monoclinic C6H2Cl2O4 [P21/c] (at 6 GPa) was studied in HSE06+D3(BJ), where its electron band mass equals 2.28 m_e.